First-principles data

compound & system & method & remark & log10 of the uptake rate on Ru(0001) over that on Si3N4 (150 °C) & log10 of the uptake rate on Ru(0001) over that on Si3N4 (250 °C) & log10 of the uptake rate on Ru(0001) over that on Si3N4 (350 °C) \\
\hline
bare Ru(0001) against amorphous Si$_{3}$N$_{4}$ having 4.3 NH$_{2}$ and 4.3 NH sites per nm² & initial uptake of bis(ethylcyclopentadienyl)ruthenium after the inhibitor hexamethyldisilazane (100 Pa; a full layer wherever it stays), precursor at 10 Pa & transition-state theory on rev-vdW-DF2//r2SCAN+rVV10 (no better than guessing on published processes) & this method missed its lab check on sticking probabilities; first steps on ideal surfaces, not a film's selectivity; one patch of a glass that a learned potential made; the slab has a lower form; this approach missed its lab check on selectivity; uptake on Ru(0001) is rough; uptake on Si3N4 is rough & 15.8 & 12.7 & 10.7 \\